CrVF6 (R-3) was studied in r2SCAN+U shifted to the HSE06 gap, where its ordinary refractive index at 589 nm equals 1.63 and its index of refraction for c-polarized light (589 nm) equals 1.64.
Within r2SCAN shifted to the HSE06 gap, Sr2O(SO4) (C2/m) is found to have a principal refractive index at 589 nm (axis close to the bc-plane normal) of 1.67, an index of refraction for b-polarized light (589 nm) of 1.69 and a RI at 589 nm (5° from the c axis) of 1.71.